First-principles data

r²SCAN+rVV10 run on rhombohedral InPrK2I6 [R3, No. 146] finished: nearest-neighbour bond length d(Pr–I) = 3.13 Å, nearest-neighbour bond length d(In–I) = 3.35 Å, nearest-neighbour bond length d(K–I) = 3.45 Å
r2SCAN run on orthorhombic Al2Ga7Y3 [Cmmm, No. 65] finished: shortest Ga–Ga bond length = 2.41 Å, nearest-neighbour bond length d(Ga–Al) = 2.44 Å, nearest-neighbour bond length d(Y–Ga) = 2.96 Å
r²SCAN+U run on triclinic Mo2O13P3 [P-1, No. 2] finished: nearest-neighbour bond length d(P–O) = 1.48 Å, nearest-neighbour bond length d(Mo–O) = 1.66 Å
r2SCAN run on tetragonal ordered Mg0.5Zn0.5Pt [I4/mmm, No. 139] finished: nearest-neighbour bond length d(Mg–Pt) = 2.70 Å, nearest-neighbour bond length d(Pt–Zn) = 2.70 Å
r2SCAN run on tetragonal Al2HfSc [P4/mmm, No. 123] finished: nearest-neighbour bond length d(Hf–Al) = 2.99 Å, nearest-neighbour bond length d(Sc–Al) = 2.99 Å
r2SCAN run on tetragonal InZr2Sb3 [P-4m2, No. 115] finished: nearest-neighbour bond length d(In–Sb) = 2.86 Å, nearest-neighbour bond length d(Zr–Sb) = 3.02 Å
r2SCAN run on monoclinic Ir3Rh2Fe4 [C2/m, No. 12] finished: nearest-neighbour bond length d(Fe–Ir) = 2.60 Å, nearest-neighbour bond length d(Fe–Rh) = 2.60 Å
r²SCAN+rVV10 run on C26H32F2S2 [P-1] finished: nearest-neighbour bond length d(C–H) = 1.08 Å, nearest-neighbour bond length d(C–F) = 1.35 Å, shortest C–C bond length = 1.37 Å, nearest-neighbour bond length d(C–S) = 1.71 Å